DFT results

r2SCAN on r2SCAN+rVV10 geometries run on hydrogenated a-SiC containing 42 atom % H (Si40C44H60 supercell), reaction Si-CH3 + H2S → Si-SH + CH4 of one molecule with one Si-CH3 bond, single typical site, bond length 1.86 Å, first shell of target Si: 4 C, of leaving C: 3 H and 1 Si, angles to the bond at C: 107°, 113°, 114° (remark: not checked against measurements; the glass is a bond-switching model) finished: insertion energy of the intact molecule from the gas phase to a site beside the bond in the empty glass = 0.36 eV
r2SCAN on r2SCAN+rVV10 geometries run on borosilicate glass with four B to 15 Si (modelled as Si30B8O72), reaction B-O + H2 → B-H + H-O of one molecule with one B-O bond, at one 1.37 Å bond picked for a low transition state, with the attacked B bonded to 3 O, and the leaving O to 1 B and 1 Si at an angle of 124° to the bond (remark: not checked against measurements; the glass is a bond-switching model) finished: insertion energy of the intact molecule from the gas phase to a site beside the bond in the empty glass = 0.01 eV
PBE0-D3(BJ) on r2SCAN+rVV10 geometries run on amorphous silicon oxycarbide with 9% C and no H (modelled as Si42C10O64), reaction Si-O + CH3OH → Si-OCH3 + H-O of one molecule with one Si-O bond, at one 1.67 Å bond picked for a low transition state, with the attacked Si bonded to 4 O, and the leaving O to 2 Si at an angle of 158° to the bond (remark: not checked against measurements; the glass is a bond-switching model; other bonds change too) finished: insertion energy of the intact molecule from the gas phase to a site beside the bond in the empty glass = -1.05 eV
rev-vdW-DF2 on r2SCAN+rVV10 geometries run on amorphous CaMgSi2O6, reaction Si-O + NH3 → Si-NH2 + H-O of one molecule with one Si-O bond, at one 1.65 Å bond picked for a low product, with the attacked Si bonded to 4 O, and the leaving O to 1 Si and 2 Mg at angles of 113° and 125° to the bond (remark: not checked against measurements; a learned potential made the glass; other bonds change too; the search is unsure in glasses with a metal) finished: insertion energy of the intact molecule from the gas phase to a site beside the bond in the empty glass = 0.00 eV
rev-vdW-DF2 on r2SCAN+rVV10 geometries run on silicon-rich amorphous SiN:H network in which H makes up 13% of the atoms (Si52N56H16 cell), reaction Si-Si + H2 → Si-H + H-Si of one molecule with one Si-Si bond, at one 2.26 Å bond selected for low transition-state energy, attacked Si coordinated by 3 N and 1 Si, leaving Si by 3 N and 1 Si, its other bonds at 96°, 109° and 122° to the breaking bond (remark: not checked against measurements; the glass is a bond-switching model) finished: insertion energy of the intact molecule from the gas phase to a site beside the bond in the empty glass = -0.16 eV
PBE0-D3(BJ) on r2SCAN+rVV10 geometries run on amorphous-phase ZrSiO4, reaction Si-O + H2 → Si-H + H-O of one molecule with one Si-O bond, for cleavage of one 1.67 Å bond chosen for its low final-state energy, with attack on Si bound to 4 O and the leaving O bridging 1 Si and 2 Zr at 98° and 105° to the cleaved bond (remark: not checked against measurements; a learned potential made the glass; the search is unsure in glasses with a metal) finished: insertion energy of the intact molecule from the gas phase to a site beside the bond in the empty glass = -0.11 eV
r2SCAN+rVV10 run on carbon-doped oxide (SiCOH) with one CH3 for every three Si (amorphous Si30C10O55H30 model), reaction Si-CH3 + H2S → Si-SH + CH4 of one molecule with one Si-CH3 bond, a single 1.84 Å bond, picked for its low TS energy, between the attacked Si (bound to 3 O, 1 C) and the leaving C (bound to 3 H, 1 Si, angles to the bond 111°, 111°, 111°) (remark: not checked against measurements; the glass is a bond-switching model) finished: insertion energy of the intact molecule from the gas phase to a site beside the bond in the empty glass = -0.39 eV
rev-vdW-DF2 on r2SCAN+rVV10 geometries run on amorphous Ta2O5, reaction Ta-O + CH3OH → Ta-OCH3 + H-O of one molecule with one Ta-O bond, at one 2.11 Å bond picked as typical, with the attacked Ta bonded to 6 O, and the leaving O to 3 Ta at angles of 104° and 127° to the bond (remark: not checked against measurements; a learned potential made the glass; other bonds change too; the search is unsure in glasses with a metal; includes a lasting rearrangement of the glass) finished: insertion energy of the intact molecule from the gas phase to a site beside the bond in the empty glass = 1.53 eV
PBE0-D3(BJ) on r2SCAN+rVV10 geometries run on amorphous-phase Hf2Si2O5N2, reaction Hf-O + H2 → Hf-H + H-O of one molecule with one Hf-O bond, at one 2.11 Å bond taken as typical, where the attacked hafnium bonds to 4 O and 2 N and the departing oxygen to 1 Si and 2 Hf, making angles of 97° and 100° with the bond (remark: not checked against measurements; a learned potential made the glass; other bonds change too; the search is unsure in glasses with a metal) finished: insertion energy of the intact molecule from the gas phase to a site beside the bond in the empty glass = 0.23 eV
r2SCAN on r2SCAN+rVV10 geometries run on amorphous Zn2SiO4, reaction Si-O + H2 → Si-H + H-O of one molecule with one Si-O bond, at one 1.61 Å bond picked as typical, with the attacked Si bonded to 4 O, and the leaving O to 1 Si and 2 Zn at angles of 118° and 148° to the bond (remark: not checked against measurements; a learned potential made the glass; the search is unsure in glasses with a metal) finished: insertion energy of the intact molecule from the gas phase to a site beside the bond in the empty glass = 0.01 eV
PBE0-D3(BJ) on r2SCAN+rVV10 geometries run on amorphous-phase SrTiO3, reaction Ti-O + H2 → Ti-H + H-O of one molecule with one Ti-O bond, for one 1.98 Å Ti–O bond chosen for a low-energy transition state, attacked Ti bonded to 5 O, leaving O bonded to 3 Ti and 1 Sr at 96°, 107° and 156° to that bond (remark: not checked against measurements; a learned potential made the glass; other bonds change too; the search is unsure in glasses with a metal) finished: insertion energy of the intact molecule from the gas phase to a site beside the bond in the empty glass = 0.20 eV
r2SCAN on r2SCAN+rVV10 geometries run on a-SiOₓ (x = 1.5, Si44O66 model), reaction Si-O + H2 → Si-H + H-O of one molecule with one Si-O bond, one typical 1.63 Å bond, attacked Si coordination: 3 O + 1 Si, leaving O coordination: 2 Si, angle at leaving O: 146° (remark: not checked against measurements; the glass is a bond-switching model) finished: insertion energy of the intact molecule from the gas phase to a site beside the bond in the empty glass = 0.00 eV
r2SCAN on r2SCAN+rVV10 geometries run on hydrogenated amorphous silicon (a-Si:H) containing 10% hydrogen (H12Si108 supercell), reaction Si-H + HBr → Si-Br + H2 of one molecule with one Si-H bond, at one representative 1.5 Å bond, attacked Si with bond lengths Si–H 1.50 Å and Si–Si 2.38, 2.39 and 2.41 Å, leaving H bonded to 1 Si (remark: not checked against measurements; a learned potential made the glass; some cells of the glass have a lower form) finished: insertion energy of the intact molecule from the gas phase to a site beside the bond in the empty glass = 1.47 eV
PBE0-D3(BJ) on r2SCAN+rVV10 geometries run on amorphous-phase Al2SiO5, reaction Al-O + NH3 → Al-NH2 + H-O of one molecule with one Al-O bond, attack at Al 4-fold coordinated by O, leaving O 2-fold coordinated by Al with a 169° bond angle, one 1.72 Å bond chosen for low TS and product energies (remark: not checked against measurements; a learned potential made the glass; other bonds change too; the search is unsure in glasses with a metal) finished: insertion energy of the intact molecule from the gas phase to a site beside the bond in the empty glass = -1.80 eV
rev-vdW-DF2 on r2SCAN+rVV10 geometries run on carbon-bridged OSG (SiCOH) with bridging CH2:O = 1:3 (model Si32C16O48H32), reaction Si-C + CH3OH → Si-OCH3 + H-C of one molecule with one Si-C bond, one bond chosen as representative, 1.88 Å long, coordination 2 O + 2 C at the attacked Si and 2 H + 2 Si at the leaving C, angles to the bond at that C 107°, 108°, 118° (remark: not checked against measurements; the glass is a bond-switching model) finished: insertion energy of the intact molecule from the gas phase to a site beside the bond in the empty glass = -0.56 eV
PBE0-D3(BJ) on r2SCAN+rVV10 geometries run on amorphous GeSe, reaction Ge-Ge + CH3OH → Ge-OCH3 + H-Ge of one molecule with one Ge-Ge bond, at one 2.6 Å bond picked as typical, with the attacked Ge bonded to 3 Se and 1 Ge, and the leaving Ge to 2 Se and 1 Ge at angles of 94° and 103° to the bond (remark: not checked against measurements; a learned potential made the glass) finished: insertion energy of the intact molecule from the gas phase to a site beside the bond in the empty glass = 0.11 eV
rev-vdW-DF2 on r2SCAN+rVV10 geometries run on amorphous-phase WO3, reaction W-O + H2O → W-OH + H-O of one molecule with one W-O bond, at a typical W–O–W linkage of 112°, breaking bond 1.83 Å, target W bonded to 6 O, leaving O to 2 W (remark: not checked against measurements; a learned potential made the glass; other bonds change too; its cells are open ones, with large voids; the search is unsure in glasses with a metal) finished: insertion energy of the intact molecule from the gas phase to a site beside the bond in the empty glass = -1.17 eV
r2SCAN+rVV10 run on amorphous-phase SnO2, reaction Sn-O + CH3OH → Sn-OCH3 + H-O of one molecule with one Sn-O bond, local geometry of one site picked for a low-energy final state: 2.09 Å bond from the attacked Sn (6 O ligands) to the leaving O (bound to 3 Sn, angles to the bond 106° and 124°) (remark: not checked against measurements; a learned potential made the glass; other bonds change too; the search is unsure in glasses with a metal) finished: insertion energy of the intact molecule from the gas phase to a site beside the bond in the empty glass = 0.44 eV
rev-vdW-DF2 on r2SCAN+rVV10 geometries run on borophosphosilicate glass with three B and two P to 14 Si (modelled as Si28B6P4O75), reaction P-O + CH3OH → P-OCH3 + H-O of one molecule with one P-O bond, at one 1.57 Å bond picked as typical, with the attacked P bonded to 4 O, and the leaving O to 1 P and 1 Si at an angle of 123° to the bond (remark: not checked against measurements; the glass is a bond-switching model) finished: insertion energy of the intact molecule from the gas phase to a site beside the bond in the empty glass = -0.52 eV
r2SCAN on r2SCAN+rVV10 geometries run on amorphous-phase GeS2, reaction S-S + HCl → S-Cl + H-S of one molecule with one S-S bond, one selected 2.05 Å bond with a low TS, the attacked S bonded to 1 S and 1 Ge, the leaving S bonded to 1 S and 1 Ge at 100° to the bond (remark: not checked against measurements; a learned potential made the glass) finished: insertion energy of the intact molecule from the gas phase to a site beside the bond in the empty glass = 0.08 eV
PBE0-D3(BJ) on r2SCAN+rVV10 geometries run on amorphous Y2O3, reaction Y-O + NH3 → Y-NH2 + H-O of one molecule with one Y-O bond, at one 2.19 Å bond picked for a low transition state, with the attacked Y bonded to 6 O, and the leaving O to 3 Y at angles of 113° and 124° to the bond (remark: not checked against measurements; a learned potential made the glass; other bonds change too; the search is unsure in glasses with a metal; includes a lasting rearrangement of the glass) finished: insertion energy of the intact molecule from the gas phase to a site beside the bond in the empty glass = -0.54 eV
r2SCAN+rVV10 run on C96H54 model of a-C:H at 36 at% H, reaction C=C + HCl → C(Cl)-CH of one molecule with one C=C bond, at a representative 1.32 Å double bond between two C, attacked C bonded to 3 C, the second C to 3 C at angles of 116° and 126° to the bond (remark: not checked against measurements; the glass is a bond-switching model) finished: insertion energy of the intact molecule from the gas phase to a site beside the bond in the empty glass = -0.47 eV
rev-vdW-DF2 on r2SCAN+rVV10 geometries run on amorphous-phase GeSe2, reaction Se-Se + CH3OH → Se-OCH3 + H-Se of one molecule with one Se-Se bond, at one 2.31 Å bond picked for a low product, with the attacked Se bonded to 1 Se and 1 Ge, and the leaving Se to 1 Se and 1 Ge at an angle of 108° to the bond (remark: not checked against measurements; a learned potential made the glass) finished: insertion energy of the intact molecule from the gas phase to a site beside the bond in the empty glass = -0.47 eV
rev-vdW-DF2 on r2SCAN+rVV10 geometries run on amorphous-phase Si4O5N2, reaction Si-O + H2 → Si-H + H-O of one molecule with one Si-O bond, for a single 1.69 Å bond selected for its low transition-state energy, attacked Si coordinated by 3 N and 1 O, leaving O by 2 Si, Si–O–Si angle 94° (remark: not checked against measurements; a learned potential made the glass) finished: insertion energy of the intact molecule from the gas phase to a site beside the bond in the empty glass = -0.03 eV